Computed values

Compound & Space group & System & Theory & Remark & Result \\
\hline
NaAuSe & #67 & in the InAuSe lattice & PBE & - & calculated electronic band gap 0.69 eV \\
CdSnCl4 & #12 & in the PbSnCl4 lattice & rev-vdW-DF2 & doubtful & directionally averaged hole effective mass (harmonic mean) 2.521 m_0 \\
Nb2HfN3 & C2/m & - & PBE & - & volume per atom 11.1 Å3/atom \\
HfGeO4 & #113 & - & PBEsol & - & lowest zone-center optical phonon frequency (negative if imaginary) 91.22 1/cm; average high-frequency dielectric constant 4.714; directionally averaged long-wavelength refractive index 2.171; double refraction (n_e − n_o) 0.117 \\